First-principles data

formula; symmetry; method; result
BaYPt2P2; P-3m1, No. 164; r2SCAN meta-GGA; energy of formation -1.37 eV/atom
Y6Pt2Se3S; C2/m, No. 12; r2SCAN meta-GGA; "shear modulus 36.7 GPa; Young's modulus 94.8 GPa; Poisson ratio 0.29; density 6.82 g/cm³; hydrostatic bulk modulus 75.0 GPa; universal anisotropy index 0.36"
C32H26N2; P-1, No. 2; r²SCAN+rVV10; "mean Bader charge (C) 0.00 e; mean Bader charge (H) 0.06 e; mean Bader charge (N) -0.81 e"
Y6Sb3TeSe2; C2/m; r²SCAN+rVV10; resistivity times mean free path along worst axis 25.1 ×10⁻¹⁶ Ω m²